Simulation summary

Compound & Symmetry & Method & Electronic density of states at the Fermi level N(E$_{F}$) [per eV per atom] \\
\hline
ordered SrMg$_{2.5}$Zn$_{2.5}$ & Pmmm & r²SCAN & 0.44 \\